[r2SCAN+SOC] In7AlSb8 (P1), Mg substituting for In (site 7 of 7), 1 in 14: calculated gap between filled and empty levels = 0.000 eV
[DD-r2SCANH] SnKF₃ (R-3), oxygen-on-fluorine substitution, 8.33% O doping: calculated gap between filled and empty levels = 4.180 eV, net spin moment of the cell = 1 μB, largest spin moment on one atom = 0.194 μB
[HSE06] Sn₃AuNa₂ (P6₃/mmc), tungsten-on-sodium substitution (6-fold site), substitution level 1/8 (remark: doubtful: the moment doesn't fit the electron count, so bands are partly filled on this k-mesh): calculated gap between filled and empty levels = 0.000 eV, net spin moment of the cell = 2.25 μB, largest spin moment on one atom = 1.914 μB
[EV93] SnGe₂Se₂Te (P3m1), gallium-on-germanium substitution (site 2 of 4), substitution level 1/12: calculated gap between filled and empty levels = 0.000 eV